According to r2SCAN, Ca$_3$Y$_4$S$_8$ (space group C2/m) has an equilibrium crystal shape (ECS) elongation of 1.05, a flatness of the crystal's equilibrium form of 1.01, a ⟨γ⟩_Wulff of 0.589 J m-2, an energy of formation for a particle 5 nanometres in size of -2.261 eV per atom and an ECS sphericity of 0.81.
At the r2SCAN level, the (130) surface of RbPt$_4$Si$_4$ (space group I4/m) shows a WF of 3.7 eV.
At the r2SCAN level, CrTe$_5$ (space group P2/m) (remark: the magnetic order is undecided) shows a maximum magnetic moment on an individual atom of 3.06 μB, a spontaneous magnetization of 0.00 T, an abs((N_↑ − N_↓)/(N_↑ + N_↓)) at E$_F$ of 0.00 % and an energy by which FM order is favored over the best competing order of -1 meV per magnetic atom.
According to r²SCAN+rVV10, Cd3Pt(H2PO3)8·4H2O (space group P1) (remark: the magnetic order is undecided) has a net spin moment of 0.0 μB/atom.